DFT results

In substituting for Ti in B11 TiAu (P4/nmm) (1 in 16) was studied in vdW-DF-C09 (remark: doubtful: it includes the strain energy of another functional's geometry), where its substitution energy equals 1.0 eV. Within SevenNet-0 (machine-learned potential), substitutional Ni on the Cu site in ZrRh2Cu (Fm-3m) (1/8 substitution) is found to have a substitution energy of 0.1 eV. Substitutional Ta on the vanadium site (site 2 of 3) in V5S8 (C2/m) (1/10 substitution) was studied in SevenNet-0 (machine-learned potential), where its substitution energy equals -0.5 eV. Substitutional Cl on the S site (4-fold site) in Sc3S4 (P-1) (1/16 substitution) was studied in BEEF-vdW (remark: doubtful: it includes the strain energy of another functional's geometry), where its substitution energy equals 0.2 eV.